First-principles data

| Formula | System | Functional | Remark | q (E_VBM ≤ E_F ≤ E_CBM, In₀.₅Ga₀.₅As) [e] |
|---|---|---|---|---|
| regular As-As bond with added 2 H near the interface of Al₂O₃ on As-terminated In₀.₅Ga₀.₅As(001) | bottom As-terminated (001) In₀.₅Ga₀.₅As/Al₂O₃ interface #2, site 1.2 Å into In₀.₅Ga₀.₅As | HISS | one site in one model; shallow levels aren't counted | 0.00 |